Simulation summary

crystal	space group	method	volume [Å^3/atom]
Cu₂Ga₂SeSTe₂	C2	DFT (PBEsol)	23